Computed values

Ni3Zr2Si4 (Cmce, orthorhombic), relaxed using the r2SCAN functional, a the shortest axis and b the longest by r2SCAN => ballistic conductance per unit area across the (001) plane 0.377 ×10¹⁵ S/m², ballistic conductance per unit area across the (100) plane 0.437 ×10¹⁵ S/m², ballistic conductance per unit area across the (010) plane 0.244 ×10¹⁵ S/m², ballistic conductance per unit area across the (110) plane 0.427 ×10¹⁵ S/m², ballistic conductance per unit area across the (101) plane 0.417 ×10¹⁵ S/m², ballistic conductance per unit area across the (011) plane 0.359 ×10¹⁵ S/m²
bare, unpassivated (-111) surface of the monoclinic polymorph of HfO2, Cl atom (in Cl3Hf; bonded to Hf, and to Hf of the surface; one of 2 alike) of the adsorbed product of the step HfCl4 → HfCl3* + Cl*, surface coverage 0.76 nm⁻² by PBEsol ΔSCF on r²SCAN+rVV10 geometries (remark: its lab check passed, but had no case like this; the product may have lower forms) => Cl 2p3/2 binding energy (referenced to the vacuum level of the adsorbate-free surface, calibrated to one measured line) 203.97 eV
gaseous TiCpCl3, name: trichloro(cyclopentadienyl)titanium by ωB97M-V//ωB97X-D3(BJ) => Ti 3d character of the excess-electron orbital in the relaxed anion 73 %, Cl 3p character of the excess-electron orbital in the relaxed anion 15 %, C 2p character of the excess-electron orbital in the relaxed anion 4 %, excess-electron MO fraction outside the free atoms' occupied AO shells (optimized anion) 7 %, √⟨r²⟩ of the excess-electron orbital at the anion's equilibrium structure 1.4 Å
amorphous Si3N4 with 4.3 NH2 and 4.3 NH per nm², H2 adsorbed on a full inhibitor layer of trichloro(propyl)silane (bound by Si(nPr)Cl3 + H* → SiC3H7Cl2* + HCl; 2.6 per nm²), 1.16 nm² cell by ωB97M-V//r²SCAN+rVV10 (remark: r2SCAN+rVV10 missed its lab check on layers' densities and losses; one patch of a glass that a learned potential made; the slab has a lower form) => molecular adsorption energy (negative if bound) -0.08 eV
substitutional W on the Ru site at the Σ3 (111)[1-10] symmetric tilt grain boundary of CsCl-type RuAl, 0.62 nm² per solute atom by PBEsol (remark: not checked against measurements) => solute segregation energy to the energetically preferred site from a substitutional site in bulk RuAl (negative if bound) -0.80 eV
aqueous [Mg(HO2)(H2O)5]⁺, octahedral, singlet, ligand bound by 1 O, protonated at O; ligand, in any protonation state: peroxide by ωB97M-V/SMD//B3LYP-D4 with no outer waters => Mg–ligand Wiberg bond order (O donor) 0.13, Wiberg index of the magnesium–water bond 0.09
a-InGaZnO4 with a surface OH coverage of 6.9 per nm², reaction O-[C3H9Si]* + Hf(NMe2)4 → O-Hf(NMe2)3* + [C3H9Si]NMe2 (Hf(NMe2)4 = tetrakis(dimethylamido)hafnium) at a full inhibitor layer of (dimethylamino)trimethylsilane (bound by SiMe3(NMe2) + H* → SiC3H9* + C2H7N; 3.4 per nm²), supercell area of 1.16 nm² by rev-vdW-DF2//r²SCAN+rVV10 (remark: not checked against measurements; one patch of a glass that a learned potential made; the slab has a lower form) => reaction energy from the separated reactants to the adsorbed products 1.59 eV, reaction energy between isolated reactants and isolated products 0.26 eV
antiferrodistortive STO, Cu atom occupying a Ti lattice site, charge -1, spin 1, about C1 symmetry, nucleus: O with 2 Ti at 1.95 to 2.00 Å and 2 Sr at 2.68 to 2.69 Å, 5.84 Å from the atom with the most spin, mean of 2 alike by r²SCAN on HSE06 geometries (remark: some of the distortion may be the host's own; in a test radical the isotropic part was over 25% off the all-electron value) => isotropic ¹⁷O HFCC -2.93 MHz, anisotropic ¹⁷O hyperfine coupling constant b (A∥ = a + 2b) -1.19 MHz
gas-phase reaction SiH2(thf) → SiH2 + THF, thf: tetrahydrofuran by PBE0-D3(BJ) (remark: not checked against measurements) => BDE_298 100.0 kJ/mol, entropy of reaction, ΔS_rxn (T = 298 K, P = 1 bar) 147 J/(mol K)
bare Ru(0001), reaction Hf(NEtMe)4 → Hf(NEtMe)3* + NEtMe* (Hf(NEtMe)4 = tetrakis(ethylmethylamido)hafnium) at a full inhibitor layer of bis(dimethylamino)dimethylsilane (bound by SiMe2(NMe2)2 → SiC6H17N2* + ½ H2; 1.9 per nm²), 1.57 nm² cell by r²SCAN+rVV10 (remark: not checked against measurements; an unconfirmed saddle; the inhibitors move aside, over an unknown barrier) => saddle-point energy relative to the isolated reactants 2.38 eV, transition-state energy relative to the adsorbed state 3.21 eV, change in transition-state energy due to the inhibitor (inhibited − uninhibited, most favorable site on each) 5.47 eV
(110) surface of germanium with every outermost atom terminated by a single hydrogen atom, etch step (*Ge)(*GeH)2GeF + HF(g) + H2O(g) → (*Ge)(*GeH)GeF2 + *GeH2 + H2O(g) (HF breaking the Ge-Ge chain bond, with H2O as the proton's relay), in-plane cell area of 1.36 nm² by r²SCAN+rVV10 (remark: not checked against measurements) => coadsorption energy E_coads of both reactant molecules (negative = bound) -0.97 eV, ΔE_rxn with reactants and products at infinite separation 0.39 eV, reaction energy from separated reactants to adsorbed products 0.06 eV, energy required to desorb the volatile reaction product 0.33 eV
R3m InGaZnO4 with 11.1% of the Zn atoms replaced by Ti (1.4×10²¹ cm⁻³), crystal with separate Ga and Zn layers, neutral dopants in a periodic supercell, undoped r2SCAN lattice parameters, without SOC by TASK on r²SCAN geometries (remark: not checked against measurements) => mean energy of the third-lowest majority-spin Ti d level in the conduction band (above the valence band edge) 5.71 eV, bottom of the third-lowest majority-spin Ti d level in the conduction band (above the valence band edge) 5.61 eV, top of the third-lowest majority-spin Ti d level in the conduction band (above the valence band edge) 5.86 eV, filling of the third-lowest majority-spin Ti d level in the conduction band 0.0 %, share on Ti of the third-lowest majority-spin Ti d level in the conduction band 68 %
clean (100) surface of MgO, reaction Mg* + Ga(CH3)3(g) → [1 Ga in Mg's place, with 1 CH3 adsorbed]* + Mg(CH3)2(g) at a top Mg atom (originally bonded to 5 O), cell area 1.41 nm² by ωB97M-V//r²SCAN+rVV10 (remark: not checked against measurements) => ΔE of the conversion reaction 2.76 eV
SiClN(C(CH3)(NCH(CH3)2))(CH(CH3)2) adsorbed on Ni-terminated δ-Ni2Si(100) (axes b < a < c) by rev-vdW-DF2 (remark: this method missed its lab check) => formation energy referenced to gas-phase CH4, NH3, SiH4, HCl and H2 3.04 eV
gaseous NbF2Cl, name: chlorodifluoroniobium by ωB97M-V without VV10//ωB97X-D3(BJ) (remark: not checked against measurements) => mean electronic polarisability at zero frequency 8.10 Å³
Al-doped, O-deficient anatase TiO2 (2 Al_Ti + 1 V_O in 8 f.u.), lowest arrangement found, (001) film at -2% biaxial strain, space group P1, the ideal anatase cell's axes a ≤ b by PBEsol on r²SCAN+rVV10 geometries (remark: not checked against measurements; the anatase cell is partly reconstructed; functionals give different forms of the anatase cell) => site-averaged aa component of the O Born effective charge tensor -2.59 e, avg. O Born effective charge (BEC, bb component) -2.58 e, site-averaged BEC of O along c -2.51 e
an adlayer of PF3 on Al/Ni-terminated NiAl(110), 0.94 nm² cell by RPBE//rev-vdW-DF2 (remark: not checked against measurements) => coverage-averaged adsorption energy at 1.1/nm², per adsorbate, negative when stable -0.50 eV, coverage-averaged adsorption energy at 2.1/nm², per adsorbate, negative when stable -0.47 eV, coverage-averaged adsorption energy at 3.2/nm², per adsorbate, negative when stable -0.46 eV, coverage-averaged adsorption energy at 4.3/nm², per adsorbate, negative when stable -0.43 eV, coverage-averaged adsorption energy at 5.3/nm², per adsorbate, negative when stable -0.03 eV
gas-phase dissociative ionization e⁻ + SnCl4(NCMe) → SnCl4⁺ + MeCN + 2 e⁻, NCMe: acetonitrile by PBE0-D3(BJ)//ωB97X-D3(BJ) (remark: not checked against measurements) => E_th (thermochemical, 0 K) 11.36 eV
Si(110):H with one H on every top-layer Si atom, after uptake of 3.2 HF per nm², removal of one surface atom as SiF3(g), cell area 1.25 nm² by RPBE//r²SCAN+rVV10 (remark: not checked against measurements; a rebuilt layer, which a real surface needn't reach; an upper bound) => lowest-energy removal cost among the sites examined, any ligands taken off the surface 2.39 eV
polar orthorhombic (Pca21) ZrO2 with Be on 3.12% of the cation sites and compensating vacancies on 1.56% of the O sites, (111) thin film under -2% epitaxial strain, equal biaxial, one Zr31BeO63 SQS supercell, single-domain, Cartesian 1 along the longest lattice vector of the polar cell, 3 along +P with fluorite as the zero of polarization by r²SCAN+rVV10 (remark: not checked against measurements) => effective d33 of a film clamped by its substrate, along the film normal -3.54 pm/V
a-SiO2 with a surface OH coverage of 4.1 per nm², reaction O-H* + Hf(NO3)4 → O-Hf(NO3)3* + HNO3 at a full inhibitor layer of (dimethylamino)trimethylsilane (bound by SiMe3(NMe2) + H* → SiC3H9* + C2H7N; 2.8 per nm²), less one molecule per cell,, 1.45 nm² surface unit cell, gas-phase pressure of 10 Pa by transition-state theory on r²SCAN+rVV10 (remark: not checked against measurements; one patch of a glass that a learned potential made; the slab has a lower form; with estimated vibrations) => log10 of the desorption rate constant of the gaseous product in s⁻¹ at 250 °C 10.1, log10 of the reaction probability at 250 °C -2.9
the gas-phase reaction TiCpH(OMe)2 → TiCp(OMe) + MeOH by PBE0-D3(BJ) (remark: not checked against measurements) => heat of reaction at 298 K (ΔH, negative if exothermic) 217.6 kJ/mol, entropy of reaction, ΔS_rxn (T = 298 K, P = 1 bar) 181 J/(mol K)
splitting of surface-bound NO into adsorbed nitrogen and oxygen atoms on Ir(211) by RPBE//rev-vdW-DF2 (remark: a much lower path may exist; no saddle was found on the path) => barrier along the proposed path, relative to the adsorbed reactant 1.60 eV
Al site occupied by Y in a stack of amorphous Al2O3 between two Mo(110) contacts with an extra 6.2 O per nm², interface 1, 2.4 Å from the electrode's outermost plane, site with 5 O neighbours, 8.9×10¹³ per cm² by LAK (remark: one site in one model; not checked against measurements) => formation energy at the electrode's Fermi level (against hcp Y and fcc Al) -0.52 eV
gaseous BMe2(iBu) by PBE0-D3(BJ) => dipole moment μ 0.19 D, E(HOMO) -8.05 eV, calculated ε_LUMO − ε_HOMO 7.80 eV, zero-point vibrational energy (ZPVE) 521.0 kJ/mol, standard-state entropy at 298 K 409 J/(mol K), harmonic vibrational frequency of the most intense IR band 1331 cm-1
hexagonal gallium(III) nitride, Pb atom occupying a Ga lattice site, total magnetic moment 1 μB for q = 0 and 0 μB for q = -1 by r²SCAN + one-dimensional multiphonon theory with HSE06 coupling (remark: one charge would lose its carrier to a band; such values missed their lab check badly, and real capture can be far faster) => direct nonradiative multiphonon electron capture cross section at T = 300 K, initial charge state 0 1.4e-17 cm²
amorphous Si3N4 with 4.3 NH2 and 4.3 NH per nm² versus amorphous SiO2 with 4.1 OH per nm², initial uptake of tricarbonyl(trimethylenemethane)ruthenium after the inhibitor (dimethylamino)trimethylsilane (100 Pa; a layer with a one-molecule gap in each cell wherever it stays), precursor at 10 Pa by transition-state theory on optB88-vdW//r²SCAN+rVV10 (no better than guessing on published processes) (remark: r2SCAN+rVV10 missed its lab check on sticking probabilities; first steps on ideal surfaces, not a film's selectivity; one patch of a glass that a learned potential made; the limits are for a further step that takes 1 s or no time; the reference surface relaxed to a lower form; the slab has a lower form; this approach missed its lab check on selectivity; uptake on SiO2 is rough) => log₁₀ of uptake rate on Si3N4 over SiO2 (lower limit, 150 °C) 4.0, log₁₀ of uptake rate on Si3N4 over SiO2 (lower limit, 250 °C) 1.9, log10(r_Si3N4/r_SiO2) upper bound (150 °C) 8.9, log10(r_Si3N4/r_SiO2) upper bound (250 °C) 9.3
wurtzite indium(III) nitride (P63mc, hexagonal), W interstitial by r2SCAN => Bader charge of the W atom in charge state +4 2.26 e
one Na atom adsorbed on a freestanding 1H-MoS2 monolayer bearing one upper-surface V_S, at 4% biaxial tension by RPBE on r²SCAN+rVV10 geometries (remark: the same calculation in r2SCAN+rVV10 missed its lab check) => −ΔE_ads at the most stable site, relative to the free atom 2.16 eV, E_TS (through-sheet penetration, free atom = 0) 2.95 eV, energy at the most stable site relative to an adatom on the pristine sheet -0.68 eV, transition-state energy for passing through the sheet, relative to an adatom on the pristine sheet 4.43 eV
porous OSG low-k dielectric (SiCOH) with Si:CH3 = 3:2 (represented by Si27C18O45H54), reaction Si-CH3 + HCl → Si-Cl + CH4 of one molecule with one Si-CH3 bond, one typical bond, r = 1.83 Å, θ(Si–C–X) = 110°/111°/111°, nearest neighbors of attacked Si: 3 O and 1 C, of leaving C: 3 H and 1 Si by r²SCAN on r²SCAN+rVV10 geometries (remark: barely checked against measurements; the glass is a bond-switching model; probably about 0.2 eV too low, to judge by coupled cluster on molecules) => transition state energy E_TS (referenced to the free gas and pristine glass) 1.82 eV, activation energy relative to the molecule's lowest-energy state next to the bond 2.08 eV
Zn/Nb-substituted SrTiO3 in the perovskite structure (1 Ti-site Zn and 2 Ti-site Nb per 8 f.u.), minimum-energy configuration among those sampled, fully optimized, P1 symmetry, a ≤ b ≤ c in pseudocubic notation, monodomain, clamped-cell response at 0 K by PBEsol (remark: the same calculation in r2SCAN+rVV10 missed its lab check; a very soft mode makes the permittivity uncertain along one axis; functionals give different space groups; the cell is polar, so this may be a frozen ferroelectric's response; omits the quantum motion that keeps real SrTiO3 non-polar) => Tr(ε_static)/3 260, static dielectric tensor component ε_aa 377, static dielectric constant along b 300, static ε_r along c 102
AlH(CH2CHCH2)* on Al/Co-terminated CoAl(110) by rev-vdW-DF2 => adsorbate net charge from Bader charge analysis 0.19 e, adsorbate-induced work function change, one adsorbate per 0.91 nm² -1.06 eV, ω_max of the adsorbate (harmonic) 3062 cm-1